DFT results

PuGeON [Pmmn, No. 59] / DFT (r2SCAN) / states at Fermi level with spin-orbit coupling 0.51 per eV per atom
CuCr₂PaO₈ [I4̄m2, No. 119] / r2SCAN+U / nearest neighbours (Cr–O) 1.67 Å / nearest neighbours (Pa–O) 2.12 Å / nearest neighbours (Cu–O) 2.20 Å
V₄MoMn₅ [P4/mmm, No. 123] / DFT (r2SCAN) / permittivity at 633 nm (ε1) 5.6 / permittivity at 633 nm (ε2) 19
CaLa₅Zn₃ [P6₃/mcm, No. 193] / DFT (r2SCAN) / volume 29 Å³/atom